NbSSe [#160], 2D sheet, 3-layer slab by PBE+D3(BJ) => avg. NN distance rNN 2.506 Å, distance between the outermost atomic planes 15.36 Å, average interlayer spacing 6.058 Å
Co3Ge2 [P-6m2], (11-20) surface, 5.8 Å film by PBEsol => avg. NN distance rNN 2.348 Å, film thickness t from the outermost nuclear positions 4.237 Å, minimum interatomic distance 2.266 Å
TiO2(B) [#12], (100)-oriented surface, film 11.7 angstroms in thickness by PBE => avg. NN distance rNN 1.850 Å, film thickness t from the outermost nuclear positions 10.17 Å, minimum interatomic distance 1.732 Å
AlNaGe(100) surface [#129], film 4.2 angstroms in thickness by PBE => avg. NN distance rNN 2.668 Å, film thickness t from the outermost nuclear positions 2.245 Å, minimum interatomic distance 2.521 Å
δ-WN [P-6m2], (11-20) surface, 14.4 Å film by PBE => avg. NN distance rNN 2.163 Å, film thickness t from the outermost nuclear positions 12.78 Å, minimum interatomic distance 2.108 Å
As4S2OSe3, 2D sheet by PBE => avg. NN distance rNN 2.317 Å, distance between the outermost atomic planes 5.126 Å, lattice constant a 3.586 Å, cell parameter along the b axis 9.733 Å, average distance between each S atom and its closest neighbour 2.295 Å, average distance between each O atom and its closest neighbour 1.992 Å
NbBiSn2O6 [#146], 2D sheet, thickness 1 layer by r²SCAN+rVV10 => avg. NN distance rNN 2.065 Å, distance between the outermost atomic planes 4.420 Å, lattice constant a 5.539 Å
CaCu2Si2 [I4/mmm], (100) surface, 6.1 Å film by PBE => avg. NN distance rNN 2.489 Å, film thickness t from the outermost nuclear positions 4.415 Å, minimum interatomic distance 2.341 Å
PtHfSi2(010) surface [#31], film 5.7 angstroms in thickness by PBEsol => avg. NN distance rNN 2.480 Å, film thickness t from the outermost nuclear positions 5.229 Å, minimum interatomic distance 2.403 Å
ordered Hf0.5Zr0.5O2(100) surface [#119], film 8.0 angstroms in thickness by PBE => avg. NN distance rNN 2.002 Å, film thickness t from the outermost nuclear positions 6.282 Å, minimum interatomic distance 1.942 Å
Ti2Zr2Te5Se3, 2D sheet by PBE => avg. NN distance rNN 2.694 Å, distance between the outermost atomic planes 3.700 Å, lattice constant a 7.565 Å, cell parameter along the b axis 13.16 Å, mean interatomic distance between selenium and its 3 nearest neighbouring atoms 2.617 Å, mean interatomic distance between tellurium and its 3 nearest neighbouring atoms 2.866 Å
CaSO4(110) surface [#216], film 6.0 angstroms in thickness by PBEsol => avg. NN distance rNN 1.605 Å, film thickness t from the outermost nuclear positions 2.867 Å, minimum interatomic distance 1.486 Å
Cs2TeI6(111) surface [#225], film 20.1 angstroms in thickness by PBEsol => avg. NN distance rNN 3.173 Å, film thickness t from the outermost nuclear positions 16.76 Å, minimum interatomic distance 2.923 Å
Zn5SSe2Te2(11-20) surface [#160], film 6.2 angstroms in thickness by PBE => avg. NN distance rNN 2.438 Å, film thickness t from the outermost nuclear positions 4.799 Å, minimum interatomic distance 2.285 Å
half-Heusler SnAuSc(110) surface [#216], film 11.5 angstroms in thickness by r²SCAN => avg. NN distance rNN 2.756 Å, film thickness t from the outermost nuclear positions 9.659 Å, minimum interatomic distance 2.660 Å
ordered W0.5Mo0.5Se2 [#8], 2D sheet, 2-layer slab by PBE+D3(BJ) => avg. NN distance rNN 2.530 Å, distance between the outermost atomic planes 9.737 Å, average interlayer spacing 6.378 Å